{"compound": "TiO₂(001) (anatase, hydroxylated, terminal OH at 4.7 nm⁻²)", "system": "surface Ti atom (bonded to 5 O, and to N of the adsorbate; 1.6 Å below the adsorbate-free surface's top heavy atom) beside intact adsorbed HNMe2, coverage 0.78 per nm²", "method": "PBEsol ΔSCF on r2SCAN+rVV10 geometries", "remark": "the real surface's full reconstruction is left out; at best metastable, as a reacted form is lower; less sure for a transition metal in a compound", "EB(Ti 2p3/2) − EB(substrate Ti 2p3/2) [eV]": -0.12}